{"formula": "L21 NbRu2Al", "case": "Bi on the Nb site, doped with 12.5% bismuth", "xc": "PBEsol+DMFT", "largest paramagnetic-state d-shell local moment at long times [Bohr magnetons]": 0.000, "instantaneous d-shell moment (maximum over sites) [Bohr magnetons]": 1.649}
{"formula": "LaBiO2IBr", "sg": "Imm2", "xc": "vdW-DF-C09", "remark": "doubtful: it includes the strain energy of another functional's geometry", "enthalpy of mixing ΔH_mix from the P4mm end members LaBiO2I2 and LaBiO2Br2 [meV per atom]": 14.75}
{"formula": "La5Ag4Sn", "sg": "P4/mmm", "case": "(110) facet, thickness t = 10.5 Å", "xc": "r²SCAN", "average DOS within approximately ±0.2 eV of the Fermi level [states/eV per atom]": 0.973}
{"formula": "ZrRh3Zn2", "sg": "P-3m1", "xc": "r²SCAN", "cell parameter a [Å]": 4.369, "lattice parameter c [Å]": 10.65}
{"formula": "Zn5SSe2Te2", "sg": "I-4m2", "xc": "PET-OMAD-S (machine-learned potential)", "minimum optical phonon frequency ω_min at the Γ point (imaginary modes negative) [cm-1]": 45.61}
{"formula": "Ag2GeS3", "sg": "Cc", "xc": "GGA-PBEsol", "formation energy from the elements [eV atom⁻¹]": -0.24, "expt.": "Ag2GeS3 (Cmc21): formation enthalpy -198 kJ/mol (298 K, EMF)"}
{"formula": "Cu2SiSe3", "sg": "Imm2", "case": "neutral Se vacancy (next to 3 Cu and 1 Si), 30-atom cell", "xc": "r²SCAN+SOC", "average DOS within approximately ±0.4 eV of the Fermi level [states/eV per atom]": 0.114}
{"formula": "gamma-CaSO4", "sg": "P6_422", "case": "Se on the S site, substituted fraction x = 1/6", "xc": "HSE", "substitution energy [eV]": 3.63}
{"formula": "Dy3PdIn5", "sg": "P-62m", "xc": "MACE-MPA-0 (machine-learned potential)", "Hill-averaged shear modulus G_H [GPa]": 34.17, "modulus of elasticity (Hill average) [GPa]": 86.35, "C11 [GPa]": 100.5, "C12 [GPa]": 37.36, "C13 [GPa]": 47.30, "C33 [GPa]": 83.60}
{"formula": "In6GaPAs6", "sg": "Imm2", "case": "Sn on the In site (site 4 of 6), substituted fraction x = 1/12", "xc": "HSE", "computed width of the largest electronic gap close to E_F [eV]": 0.268, "computed HOMO-LUMO energy gap ΔE_HL [eV]": 0.000}
{"formula": "Pb2HfTiO6", "sg": "Cm", "case": "neutral Pb interstitial, 30-atom cell, from the pure elements", "xc": "r²SCAN+rVV10", "remark": "doubtful: the cell, or its vacuum, may be too small for this result", "defect formation energy [eV]": 6.84}
{"formula": "Ti4TaN4", "sg": "I4/m", "case": "(100) facet, thickness t = 6.6 Å", "xc": "HSE", "computed energy band gap [eV]": 0.00}
{"formula": "CsTlO2", "sg": "R-3m", "case": "(11-20) facet, thickness t = 3.5 Å", "xc": "revTPSS", "remark": "doubtful: it includes the strain energy of another functional's geometry", "surface formation energy [J/m^2]": 0.17}
{"formula": "SnS2", "sg": "I-42d", "case": "(110) facet, thickness t = 8.1 Å", "xc": "GGA-PBEsol", "EA [eV]": 4.88, "expt.": "SnS2 (P-3m1): electron affinity 4.16 eV (single crystal, 300 K, slight surface contamination, possible band bending, XPS and IPES)"}
{"formula": "Ba6CaMg", "sg": "I4/mmm", "xc": "HSE", "computed energy band gap [eV]": 0.00}
{"formula": "Mg3YSc3", "case": "(0001) film, about 13 Å thick (on the ordered crystal's own axes), with Zn for the outermost Mg", "xc": "HSE", "WF [eV]": 3.49}
{"formula": "K2B2ZrO6", "sg": "R-3m", "case": "Cs on the K site, substituted fraction x = 1/8", "xc": "HSE", "remark": "doubtful: it includes the strain energy of another functional's geometry", "substitution energy [eV]": 0.57}
{"formula": "Zr2ZnSi", "sg": "C2", "case": "Nb on the Zr site (next to 3 Si and 4 Zn), substituted fraction x = 1/14", "xc": "SOGGA", "average DOS within approximately ±0.4 eV of the Fermi level [states/eV per atom]": 0.648}
{"formula": "Ag2CdSiSe2Te2", "sg": "C2", "case": "Bi on the Si site, substituted fraction x = 1/4", "xc": "HSE", "remark": "doubtful: a missing or small moment may come from starting with too little spin, or none", "computed width of the largest electronic gap close to E_F [eV]": 0.791, "computed HOMO-LUMO energy gap ΔE_HL [eV]": 0.000}
{"formula": "TiTaAl4", "sg": "I-4m2", "case": "Sn substituting for Al (next to 8 Al and 4 Ti), 1 in 16", "xc": "MVS", "average DOS within approximately ±0.4 eV of the Fermi level [states/eV per atom]": 0.441}
{"formula": "Mo2GaC MAX phase", "sg": "P63/mmc", "case": "Mg substituting for Ga, 1 in 8", "xc": "HSE", "average DOS within approximately ±0.4 eV of the Fermi level [states/eV per atom]": 0.408}
{"formula": "Ni3Fe", "sg": "P4/nmm", "case": "(100) facet, thickness t = 4.9 Å", "xc": "BLYP", "remark": "doubtful: it includes the strain energy of another functional's geometry", "surface formation energy [J/m^2]": 2.02}
{"formula": "BeGaAlTe4", "sg": "I-4", "case": "neutral Al antisite on the Ga site, vs. pure elements, 35 atoms/cell", "xc": "PET-OMat-S (machine-learned potential)", "defect formation energy [eV]": -0.28}
{"formula": "Zr4Ni3PdBi4", "sg": "Fmm2", "xc": "vdW-DF2", "computed energy band gap [eV]": 0.00}